Computed values

P-4m2 InGaP2(112) [zincblende (110)]/I41/amd ScVO4(101) interface; r²SCAN+rVV10 with HSE06 band edges; valence offset (film less substrate) 3.05 eV; conduction offset (film less substrate) 0.690 eV
WSeS/Sb2Te3 bilayer; HSE06 with r²SCAN's spin-orbit shift; calculated lower sheet's gap 0.718 eV; calculated upper sheet's gap 1.90 eV